* Li<sub>2</sub>KCs<sub>3</sub>Sb<sub>2</sub> [Pm, No. 6]: DFT-HSE06 average distance from K to its 13 nearest neighbors 4.124 Å, average distance from Cs to its 13 nearest neighbors 4.115 Å